r2SCAN+rVV10 gives the etch step *RuI + *I → RuI2(g) (the Ru is an adatom, and takes I from the terrace) on Ru(0001) + 4.0 I nm⁻² (terrace) (1.01 nm² cell) a q_TS(I) of the reacting atom (Bader) of -0.20 e.